{"compound": "Sn3TiSSe7", "space_group": "P3m1", "method": "PET-OMat-S+D3(BJ) (machine-learned potential)", "shear modulus (Hill average) [GPa]": 18.41, "Young's modulus (Hill average) [GPa]": 46.74, "elastic constant C11 [GPa]": 104.0, "elastic constant C12 [GPa]": 30.45, "elastic constant C13 [GPa]": 17.08, "elastic constant C33 [GPa]": 29.17}
{"compound": "RhRuCaAs2", "space_group": "I-4m2", "method": "optB88-vdW", "formation energy [eV per atom]": -0.7}
{"compound": "TaB2", "space_group": "R-3m", "method": "PET-OMAD-S (machine-learned potential)", "remark": "without LO-TO splitting", "highest zone-center phonon [cm⁻¹]": 726}
{"compound": "AuPd2V", "space_group": "P4/mmm", "method": "r²SCAN", "formation energy [eV per atom]": -0.2}